At the r2SCAN level, tetragonal intermetallic MnAg₄Au₅ [P4/mmm] shows a N(EF) with SOC of 0.29 per eV per atom.
According to r2SCAN, tetragonal Y₂Pt₉Sb (yttrium platinum antimonide) [P4/mmm] has a N(EF) with SOC of 0.44 per eV per atom.
At the r2SCAN level, Mg8RhIr2 [Immm] shows a N(EF) with SOC of 0.39 per eV per atom and a cohesive energy including spin-orbit coupling of 3.20 eV atom⁻¹.
According to r²SCAN+rVV10, La6AuS5 [C2/m] has a N(EF) with SOC of 0.53 per eV per atom.
At the r2SCAN level, Ta4Rh5Ga [Pmmm] shows a N(EF) with SOC of 0.69 per eV per atom.
At the r2SCAN level, tetragonal intermetallic WCo₃Al₂ [P4/mmm] shows a N(EF) with SOC of 0.36 per eV per atom and a cohesive energy including spin-orbit coupling of 5.08 eV atom⁻¹.
According to r2SCAN, monoclinic intermetallic Ca₃Y₂Pt₄ [P2₁/c] has a N(EF) with SOC of 0.49 per eV per atom and a cohesive energy including spin-orbit coupling of 4.90 eV atom⁻¹.
According to r2SCAN, monoclinic intermetallic TiPd₄Au₂ [C2/m] has a N(EF) with SOC of 0.64 per eV per atom.
At the r2SCAN level, monoclinic intermetallic WPd₆Pt₂ [C2/m] shows a N(EF) with SOC of 0.68 per eV per atom.
According to r²SCAN+rVV10, triclinic KOs₂O₈ (potassium osmium oxide) [P-1] has a N(EF) with SOC of 0.36 per eV per atom and a cohesive energy including spin-orbit coupling of 4.88 eV atom⁻¹.
According to r2SCAN, monoclinic Hf₄NiCuAs₂ (hafnium nickel copper arsenide) [Pm] has a N(EF) with SOC of 0.58 per eV per atom.
At the r2SCAN level, orthorhombic intermetallic SrCu₅Au₇ [Imm2] shows a N(EF) with SOC of 0.26 per eV per atom.
According to r2SCAN, cubic Sr₃Ir₄Si₄ (strontium iridium silicide) [I-43m] has a N(EF) with SOC of 0.45 per eV per atom.
At the r2SCAN level, Mg2Pt3Ga [R-3m] shows a N(EF) with SOC of 0.23 per eV per atom.
At the r2SCAN level, hexagonal Mg₂TaAlB₈ (magnesium tantalum aluminum boride) [P6/mmm] shows a N(EF) with SOC of 0.17 per eV per atom and a cohesive energy including spin-orbit coupling of 5.68 eV atom⁻¹.
According to r2SCAN, cubic intermetallic UPuNiPt [F-43m] has a N(EF) with SOC of 1.41 per eV per atom.